First-principles data

We ran rev-vdW-DF2//r2SCAN+rVV10 on the reaction AlCl3 → AlCl2* + Cl* at a full inhibitor layer of butanethiol (bound by BuSH → C4H9S* + ½ H2; 5.9 per nm²), less one molecule per cell, on bare Mo(110) (1.54 nm² cell) (remark: not checked against measurements; the top may be a constrained point on the way into the layer) and found that its transition-state energy relative to the separated reactants is 0.20 eV and its ΔE$_{TS}$, inhibited minus uninhibited surface, each at its best site is 2.63 eV.

When the reaction RuO4 → RuO4 (which only trades O with the surface, and is left with no bond to it) on α-cristobalite SiO$_2$(101) slab terminated with chlorine at 4.9 atoms/nm² (in-plane cell area 1.63 nm², pressure of the gas 10 Pa) is calculated with transition-state theory on ωB97M-V//r2SCAN+rVV10 (remark: r2SCAN+rVV10 missed its lab check on sticking probabilities; its electronic state is in doubt; with estimated vibrations), the base-10 logarithm of the unimolecular rate constant from the adsorbed state in s⁻¹ at 250 °C is -16.0.

When bis(ethylcyclopentadienyl)ruthenium adsorbed on a full inhibitor layer of butanethiol (bound by BuSH → C4H9S* + H*; 2.5 per nm²) on clean (100) surface of TiC (1.21 nm² supercell) is calculated with transition-state theory on optB88-vdW//r2SCAN+rVV10 (remark: not checked against measurements; with estimated vibrations), the k$_B$ T² d ln k$_{des}$/dT for molecular desorption at 250 °C is 1.18 eV, the common logarithm of k$_{des}$ in s⁻¹ for the molecularly adsorbed species leaving intact at 150 °C is 4.2, the common logarithm of k$_{des}$ in s⁻¹ for the molecularly adsorbed species leaving intact at 250 °C is 6.9 and the common logarithm of k$_{des}$ in s⁻¹ for the molecularly adsorbed species leaving intact at 350 °C is 8.7.

When the reaction Ru(chd)(CO)2* + H2 → Ru(chd)(CO)2(H2) (which leaves the surface) on hydroxylated monoclinic ZrO2(-111), with 4.5 bridging OH per nm², carrying the product of Ru(chd)(CO)3 → Ru(chd)(CO)2* + CO (1.33 nm² cell, gas at 10 Pa) is calculated with transition-state theory on optB88-vdW//r2SCAN+rVV10 (remark: not checked against measurements), the Arrhenius activation energy of the surface reaction starting from the adsorbed state at 250 °C is 0.74 eV, the base-10 logarithm of the unimolecular rate constant from the adsorbed state in s⁻¹ at 250 °C is 5.3, the log10 k$_r$ (reverse reaction, k$_r$ in s⁻¹) at 250 °C is 10.6, the k$_B$ T² d ln k$_{des}$/dT for the gaseous product at 250 °C is 0.64 eV, the log10 k$_{des}$ (k$_{des}$ in s⁻¹) for the gaseous product at 250 °C is 11.5 and the log10 of the reactive uptake coefficient at 250 °C is -7.6.

When MoCl5 adsorbed on a full inhibitor layer of acetone (bound by acetone → C3H5O* + ½ H2; 3.4 per nm²), less one molecule per cell, on bare TiN(100) (1.78 nm² cell) is calculated with r2SCAN+rVV10 (remark: not checked against measurements), the molecular adsorption energy (negative if bound) is -4.32 eV.

When the reaction Mo(PhEt)2 → Mo(PhEt)* + PhEt (Mo(PhEt)2 = bis(ethylbenzene)molybdenum) on wurtzite CoO(0001) with 5.7 bridging OH per nm² (a model of native cobalt oxide) (in-plane cell area 1.40 nm², pressure of the gas 10 Pa) is calculated with transition-state theory on r2SCAN+rVV10 (remark: this method missed its lab check on sticking probabilities; a lower path may exist), the log10 of net reaction events per site per second at 150 °C, disregarding competing reactions is -0.2, the log10 of net reaction events per site per second at 250 °C, disregarding competing reactions is -0.4, the log10 of net reaction events per site per second at 350 °C, disregarding competing reactions is -0.5 and the log10 of net reaction events per site per second at 450 °C, disregarding competing reactions is -0.6.

We ran transition-state theory on rev-vdW-DF2//r2SCAN+rVV10 on the reaction [C5H4N]* + Mo(cht)(CO)3 → [C5H4N]Mo(cht)(CO)2* + CO (Mo(cht)(CO)3 = tricarbonyl(cycloheptatriene)molybdenum) at a full inhibitor layer of pyridine (bound by pyridine → C5H4N* + ½ H2; 4.7 per nm²) on bare (110) face of tungsten (in-plane cell area 1.48 nm², pressure of the gas 10 Pa) (remark: not checked against measurements; a higher saddle may lie on the way; a spectator ligand has slipped on or left its metal; an unconfirmed saddle; with estimated vibrations) and found that its base-10 logarithm of the unimolecular rate constant from the adsorbed state in s⁻¹ at 250 °C is -15.9.

When the reaction MoCl5 → MoCl5* (between the inhibitors) at a full inhibitor layer of butanethiol (bound by BuSH → C4H9S* + ½ H2; 5.9 per nm²), less one molecule per cell, on bare (100) face of copper (1.01 nm² supercell) is calculated with rev-vdW-DF2//r2SCAN+rVV10 (remark: not checked against measurements; the inhibitors move aside, over an unknown barrier; the reference layer relaxed to a lower form; the top may be a constrained point on the way into the layer), the transition-state energy relative to the separated reactants is -0.97 eV.